Computed values

[PBE0-D3(BJ)] gaseous CuCl(NMe3): d_Cu-Cl (central atom-ligand bond) = 2.060 Å, d_Cu-N (central atom-ligand bond) = 1.937 Å, q(Cu) of the central atom, IAO = 0.52 e, q(Cu) of the central atom from Bader analysis = 0.50 e
[r²SCAN+rVV10//rev-vdW-DF2] surface reaction WBr(ads) + H(ads) → W(ads) + HBr(ads) on W(110) (remark: this method puts whole depositions too far uphill): energy of reaction with all species adsorbed separately = 2.59 eV
[r²SCAN+rVV10//rev-vdW-DF2] Al(dmap) adsorbed on Cu(111), dmap: 1-dimethylamino-2-propoxide (remark: the same calculation in rev-vdW-DF2 missed its lab check): energy of formation from Al(s), CH₄(g), H₂O(g), NH₃(g) and H₂(g) = 2.47 eV
[RPBE on r²SCAN+rVV10 geometries] one Ta atom on free-standing monolayer h-BN with a four-atom hole (one N and its three neighbours) whose 6 rim atoms are replaced by O (remark: not checked against measurements): energy barrier for passing through the monolayer from the landing site = 0.98 eV, penetration barrier through the sheet from the most stable site = 0.91 eV
[r²SCAN-D4/SMD//B3LYP-D4] acid attack by H₃O⁺ on the H-rich nitride or polysilazane model cluster SiH₂(NH₂)-NHSiH₃ in water with hydrolysis of the Si–N bond, 3 further explicit waters, etchant at 1 mol/L, associative path (remark: this method missed its lab check; no saddle was found, so a constrained structure stands in for it): activation free energy from the separated reactants to the first transition state (Si–O bond formation) at 25 °C = 3.9 kJ mol⁻¹, TS4 Gibbs energy ΔG referenced to the separate reactants at 25 °C (Si–N bond rupture) = -24.9 kJ mol⁻¹
[RPBE//rev-vdW-DF2] C5H7O2* (acac) → CH₃CCHC(CH₃)O* + O* on mixed Al/Ir-terminated IrAl(110), acac: acetylacetonate (remark: not checked against measurements): energy of reaction with all species adsorbed separately = -0.28 eV
[r²SCAN+rVV10] fluorinated β-Ga₂O₃(010) with 11.6 F/nm², ligand transfer F* + HBr → Br* + HF, which hands Br to a top Ga atom (originally bonded to 3 F and 2 O), 1.37 nm² cell (remark: the surface is metastable, as it has a lower form): Br-Ga distance of the newly formed bond in the product = 2.48 Å
[HSE06+rVV10 on r²SCAN+rVV10 geometries] single In atom on freestanding monolayer h-BN with a tetravacancy (one N and its three nearest neighbours missing) (remark: the same calculation in r2SCAN+rVV10 missed its lab check): E_ads at the most favorable site, referenced to the isolated atom, positive for binding = 6.03 eV, energy at the most stable site relative to an adatom on the pristine sheet = -5.73 eV
[unimolecular rate theory on PBE0-D3(BJ)] gaseous Al(MeCp)(CH3)2, 10 Pa in 100 Pa of N2 (remark: the same calculation in ωB97M-V missed its lab check on main-group rates): log₁₀ k_uni,tot (s⁻¹), upper bound for one-step decomposition at T = 100 °C = -13.1, log₁₀ k_uni,tot (s⁻¹), upper bound for one-step decomposition at T = 200 °C = -7.5, log₁₀ k_uni,tot (s⁻¹), upper bound for one-step decomposition at T = 300 °C = -3.9, log₁₀ k_uni,tot (s⁻¹), upper bound for one-step decomposition at T = 400 °C = -1.3, temperature at which the maximum estimate of the total one-step unimolecular dissociation rate reaches 0.01 s⁻¹ = 370 °C
[ωB97M-V//ωB97X-D3(BJ)] cleavage of free TaCl₄(OAc)⁺ into TaCl₃(OAc) and Cl with the charge retained on the Cl fragment (remark: not checked against measurements): reaction energy for dissociation at 0 K = 6.77 eV
[rev-vdW-DF2] β-Si3N4(0001) with 6.0 NH2 and 6.0 NH per nm², band of the N-C stretch of CH3 bonded to N (the 3rd highest in wavenumber of 3 such; 2 modes per cell) at the reacting site after the step N-H* + Hf(NEtMe)4 → N-Hf(NEtMe)3* + HNEtMe, 1.5 nm² cell (remark: the product may have lower forms): average bond length for the stretching mode = 1.462 Å
[rev-vdW-DF2] cyclic surface species [CH₂CH₂CHCHCH] on the Si termination of Mo₅Si₃(110): q_Bader(ads) = -1.48 e, adsorption-induced work function shift Δφ for a surface area of 1.01 nm² per adsorbate = -0.47 eV, upper end of the adsorbate's harmonic vibrational spectrum = 2979 cm-1
[r²SCAN-D4/SMD//B3LYP-D4] aqueous cleavage of the Si-F bond of Si(SiH3)3-F (a cluster model of silicon after a halogen's etch) by water (helped by F⁻), 3 further explicit waters, etchant at 1 mol/L, an alternative to the lowest path found, direct path with no adduct (remark: this method missed its lab check): overall free-energy barrier ΔG‡ (25 °C, largest climb from the reactants or any earlier minimum) = 56.0 kJ mol⁻¹
[PBE0-D3(BJ)] gaseous Zn(OEt)2: d_Zn-O (central atom-ligand bond) = 1.757 Å, q(Zn) of the central atom, IAO = 1.42 e, q(Zn) of the central atom from Bader analysis = 1.22 e
[DFT-r2SCAN] amorphous oxide with a metal composition of In:Ga:Zn = 1:2:1, Ga atom (bonded to 4 O; 3.57 Å from the defect) at an O vacancy (charge +2; the missing O was bonded to 1 In, 2 Ga and 1 Zn; nearest metals Ga at 2.4 Å, Zn at 2.5 Å, In at 2.5 Å, Ga at 2.8 Å and Ga at 3.6 Å) (remark: such values missed their lab check; a learned potential made the glass): quadrupole interaction constant C_Q of the ⁷¹Ga nucleus = 11.1 MHz, quadrupolar asymmetry = 0.70
[harmonic transition-state theory on optB88-vdW//rev-vdW-DF2] reaction Ni(CH2CHCH2)(Cp)* → Ni(CH2CHCH2)* + (Cp)* on Al/Ni-terminated NiAl(110) precovered with 12.8 Al per nm², 0.94 nm² cell (remark: the same calculation in rev-vdW-DF2 missed its lab check on clean surfaces' barriers; DFT didn't follow the whole path): log10 k_fwd (s⁻¹) at 200 °C = 8.7, log10 k_fwd (s⁻¹) at 300 °C = 9.5, log10 k_fwd (s⁻¹) at 400 °C = 10.0, log₁₀ of the surface reaction probability per collision from the gas phase at 300 °C = -0.7
[rev-vdW-DF2] SiCl₂OC(CH₃)(CHC(CH₃)(O)) on NiSi(111) terminated by both Ni and Si (remark: the surface itself rearranges): shortest C-Si distance (adsorbate C, surface Si) = 1.95 Å, shortest O-Si distance (adsorbate O, surface Si) = 1.75 Å, shortest O-Ni distance (adsorbate O, surface Ni) = 2.07 Å, shortest Si-Ni distance (adsorbate Si, surface Ni) = 2.23 Å, maximum C-C bond length within the adsorbate = 1.57 Å, longest C–O bond in the adsorbed species = 1.51 Å
[DFT-PBEsol] H-covered Si(001)-2×1, band of the scissor of SiH2 bonded to two Si (2 modes per cell) at the reacting site before the step H* + H* → H2(g) (with both atoms from the first of two neighbouring top atoms that aren't dimerised (SiH-H and SiH-H); each site atom also has an outer H), 2.4 nm² cell (remark: not checked against measurements; rough, from few k-points): IR intensity per cell summed over both in-plane directions = 21 km/mol
[r²SCAN-D4//ωB97X-D3(BJ)] the gas-phase dissociative electron attachment e⁻ + C6H5I → C6H4I⁻ (SMILES Ic1[c]cccc1) + H, parent molecule: iodobenzene (remark: not checked against measurements): thermochemical reaction threshold ΔE(0 K) = 2.89 eV
[RPBE] bcc Mo(110) / 6 atomic planes of O-terminated monoclinic MoO2(010) / bcc Mo(110) junction, listed from the bottom up, matched at 12:3:12 surface cells, strained by up to 2.8%, each crystal's close-packed rows turned from the last one's by 12° then 12° (remark: the same calculation in r2SCAN missed its lab check; an idealized interface; a layer is distorted or partly rebuilt; a lower structure may exist): adhesion energy per unit area at the upper Mo/MoO₂ interface = 2.12 J m-2
[TASK] L21 Ni₂ZrAl (remark: not checked against measurements; the lattice has imaginary phonons at 295 K in one or more functionals): Sharvin conductance per unit area through the (001) plane = 0.700 ×10¹⁵ S/m², Sharvin conductance per unit area through the (110) plane = 0.786 ×10¹⁵ S/m², Sharvin conductance per unit area through the (111) plane = 0.853 ×10¹⁵ S/m², mean ballistic G/A, averaged over all planes = 0.792 ×10¹⁵ S/m²
[r²SCAN+rVV10] Zr/o-Hf₀.₅Zr₀.₅O₂/Zr stack in short circuit ((001)-oriented Pca2_1 film, (0001)-oriented metal), 8 cation planes thick, ordered alloy, hcp Zr strained to fit the film, abrupt single-domain model, polarization counted from cubic fluorite, planes counted from the interface that the polarization points away from (remark: not checked against measurements; the electrode is strained by up to 6.6%; an electrode reconstructed): layer-averaged cation Bader charge (cation layer 1) = 2.23 e, layer-averaged cation Bader charge (cation layer 2) = 2.66 e, layer-averaged cation Bader charge (cation layer 3) = 2.67 e, layer-averaged cation Bader charge (cation layer 4) = 2.67 e, layer-averaged cation Bader charge (cation layer 5) = 2.67 e, layer-averaged cation Bader charge (cation layer 6) = 2.67 e
[optB88-vdW//r²SCAN+rVV10] clean (100)-oriented TiN surface, reaction Ru(EtCp)(dmpd) → Ru(EtCp)* + dmpd* (Ru(EtCp)(dmpd) = (2,4-dimethylpentadienyl)(ethylcyclopentadienyl)ruthenium) at a full inhibitor layer of ethanol (bound by EtOH → C2H5O* + ½ H2; 6.7 per nm²), less one molecule per cell,, 1.78 nm² cell (remark: not checked against measurements; from a constrained structure, not a true saddle): ΔETS (vs. separated reactants) = 5.64 eV, activation barrier from the adsorbed state = 6.55 eV, shift of the transition-state energy by the inhibitor, inhibited less uninhibited surface, each at its best site = 5.65 eV
[r²SCAN+rVV10] unsupported w-ZnO(101̄0) film (P6_3mc, 2 cation layers), bare (remark: not checked against measurements; the film left that phase as it relaxed, and what it became depends on the search): layer-averaged cation Bader charge (cation layer 1 from the surface, mean of top and bottom) = 1.24 e